First-principles data

Sr6P3N (R-3) | HSE06 | theoretical least direct gap 1.76 eV